Computed values

According to r2SCAN+D3(BJ)-ATM, Ge on the Ga site (Ge_Ga) (site 2 of 6) in a sheet of Ga₆Te₅Se (1 out of 18) (remark: doubtful) has an E_vac − EF of 4.2 eV.

At the DFT (PBEsol) level, HfFe₂Al in Immm, orthorhombic shows a calculated electronic band gap of 0.0 eV.

At the DFT (r2SCAN) level, a neutral Ta vacancy defect (Vac_Ta) (next to 4 Mo and 4 Ta) in Ta₂WMo₂ in Fmm2, orthorhombic (35-atom simulation cell, with respect to the elemental phases) shows a defect formation enthalpy ΔHf of 3.9 eV.

At the hybrid DFT (HSE06) level, Cr substituting for Sn (site 2 of 3) in Sn3GeS3Se5 in P3m1 (1 in 12) (remark: doubtful: it includes the strain energy of another functional's geometry) shows a ΔE_sub of -0.3 eV.

At the DFT (PBEsol) level, a neutral Ag vacancy defect (Vac_Ag) (next to 4 Ag, 4 Au and 4 Mg) in Mg₂Au₃Ag₄ in C2/m, monoclinic (36-atom simulation cell, with respect to the elemental phases) shows a defect formation enthalpy ΔHf of 1.0 eV.

At the DFT (r2SCAN) level, a (001)-oriented film of TaMoB (thickness t ≈ 8 Å (ordered-cell indices), Ni substitution at the outermost Mo sites) shows a calculated electronic band gap of 0.0 eV.

At the PET-MAD-S 1.6 (machine-learned potential) level, a neutral Al vacancy defect (Vac_Al) (site 2 of 2) in TiRu₄Al₃ in I4/mmm, tetragonal (32-atom simulation cell, with respect to the elemental phases) shows a defect formation enthalpy ΔHf of 4.6 eV.

At the BLYP+U level, Mn substituting for Nb in fergusonite LuNbO4 in C2/c (25% Mn) shows a M_tot per cell of 1.999 Bohr magnetons and a largest local magnetic moment (spin contribution) of 1.990 Bohr magnetons.

At the DFT (r2SCAN) level, the Sc₂W₂C₃ (110) surface in C2/m, monoclinic (9.1 Å thick film) shows an E_vac − EF of 2.8 eV.

According to DFT (r2SCAN), AuBiOS in Cmme, orthorhombic has a unit-cell parameter a of 5.641 Å, a b lattice parameter of 5.664 Å and a c-axis lattice parameter of 9.234 Å.

At the hybrid DFT (HSE06) level, Sr₂Ir₂Sn in C2/c, monoclinic shows a calculated electronic band gap of 0.0 eV.

At the DFT-LDA level, diamond-cubic germanium in Fd3̄m, cubic shows a density of states N(E) averaged over approximately EF ± 0.4 eV of 0.051 states/eV per atom.

According to DFT (r2SCAN), a (10-10) film of Sr5Mg (about 12 Å thick ({11-20} on the underlying hexagonal axes), with Ba for the outermost Sr) has an E_vac − EF of 2.4 eV.

According to optB88-vdW, a neutral H interstitial (Hᵢ) in Ag₃Zn₄Al₄ in P1̄, triclinic (33-atom simulation cell, with respect to the elemental phases) (remark: doubtful: it includes the strain energy of another functional's geometry) has a defect formation enthalpy ΔHf of 0.7 eV.

At the HSEsol level, an ultrathin sheet of Na₂UI₆ in R3̄, rhombohedral (thickness 1 layer) shows a magnetic moment of 0.2 μ_B/atom.

At the vdW-DF3-opt2 level, Zr₂CoNiBi₂ in P4̄m2, tetragonal (remark: doubtful) shows a mixing energy relative to ZrNiBi and ZrCoBi in the F4̄3m structure of -0.680 meV atom⁻¹.